According to HSE06, Nb-site vanadium in B-Nb2O5 (5% V doping) has a calculated widest gap near the Fermi level of 3.776 eV and a calculated gap between filled and empty levels of 3.776 eV. Measurements on undoped Nb2O5 (U3O8 type) find a band gap of 3.3 eV.
At the PBEsol level, C-site N (site 6 of 6) in Ti2Mo2AlC3 [P3m1] (5.56% N doping) shows a density of states within about 0.4 eV of the Fermi level of 0.425 states/eV per atom.
According to optPBE-vdW, Ti4ZnGeC2 [P-6m2] has a density of states within about 0.4 eV of the Fermi level of 0.541 states/eV per atom.
At the HSEsol level, AlB2-type VB2 [P6/mmm] shows a density of states within about 0.4 eV of the Fermi level of 0.282 states/eV per atom.
According to BLYP, a (11-20) film of CuO2Br (about 9 Å thick (on the ordered crystal's own axes), with Ni for the outermost Cu) has a density of states within about 0.2 eV of the Fermi level of 0.670 states/eV per atom, a spin polarisation near the Fermi level of -3.97 % and a largest spin moment on one atom of 0.842 μB.
At the SOGGA level, CuB2C8N8 [C2/m] shows a largest spin moment on one atom of 0.663 μB.
At the mBEEF level, LiSr4Ta2NbO12 [I4/mmm] shows a volume of 13.1 Å³/atom.
According to MS1, PbSnTe2 [P4/mmm] has a calculated band gap of 0.00 eV.
At the PBEsol level, GdLa3O [Cmmm] shows a lattice constant a of 7.188 Å, a lattice constant b of 7.197 Å and a lattice constant c of 5.078 Å.
At the PET-MAD-S 1.6 (machine-learned potential) level, AgCdHgBSe4 [I-4] shows a formation energy of -0.31 eV/atom.
At the r²SCAN level, the (11-20) surface of CsKCd2Sb2 [P-3m1] (4.8 Å thick) shows an ionization potential of 3.08 eV.
At the MACE-MPA-0 (machine-learned potential) level, SmN [Fm-3m] shows a shear modulus (Hill average) of 104.5 GPa, a Young's modulus (Hill average) of 254.8 GPa, an elastic constant C11 of 285.3 GPa, an elastic constant C12 of 84.10 GPa, an elastic constant C44 of 107.2 GPa and a Poisson's ratio (Hill average) of 0.219.
According to r²SCAN, Sc3Ir2Cu [Cmmm] has a volume of 16.7 Å³/atom.
At the r²SCAN level, Pt-site Ti (next to 2 Cu and 10 Pt) in Pt7Cu [Fm-3m] (substituted fraction x = 1/28) shows a substitution energy of -3.54 eV.
According to r²SCAN, Mg2Rh3Ge2 [R-3m] has a volume of 15.7 Å³/atom.
According to r²SCAN, a neutral Cu interstitial defect in ordered Sn0.125Si0.875 [P21/m] (32-atom simulation cell, Si-rich chemical potentials) has a formation energy of 1.50 eV.
At the HISS+SOC level, the (11-20) surface of BaGaSnH [P3m1] (4.5 Å thick) shows a calculated band gap of 0.82 eV.
According to PBEsol, Sn-site vanadium in ZnSnSb2 [I-42d] (25% V doping) (remark: doubtful: the moment doesn't fit the electron count, so bands are partly filled on this k-mesh) has a net spin moment of the cell of 1.221 μB and a largest spin moment on one atom of 1.460 μB.
At the OFR2 level, Cd3Al2GaAs3Se3 [Cm] shows a formation energy of -0.56 eV/atom.
At the PBEsol level, the (11-20) surface of CaAlSiH [P3m1] (4.1 Å film) shows a surface energy of 1.06 J/m2.
At the PET-MAD-S 1.6 (machine-learned potential) level, Y6GaAs2 [P-62m] shows a lowest optical phonon at the zone centre (negative if imaginary) of 62.62 cm⁻¹.
According to r²SCAN, Ti4CO5 [C2/m] has a formation energy of -2.77 eV/atom.
At the SOGGA level, W-site Mg in scheelite CaWO4 (substituted fraction x = 1/8) (remark: doubtful) shows a calculated widest gap near the Fermi level of 3.105 eV.
At the HSE06 level, Mn-site Sn in L12 MnNi3 (25% Sn doping) shows a density of states within about 0.4 eV of the Fermi level of 0.282 states/eV per atom, a spin polarisation near the Fermi level of -20.42 %, a net spin moment of the cell of 19.81 μB and a largest spin moment on one atom of 3.986 μB.